Computed values

[rVV10] W2Mo2S7Se [P3m1], +1.5% biaxial strain in the (0001) plane, other dimensions held (remark: without LO-TO splitting): top optical phonon = 433 cm-1